Computed values

Within GGA-PBEsol, Ba2PtNiS6 in Fm-3m is found to have a DOS within ~0.2 eV of EF of 1.049 states/eV per atom.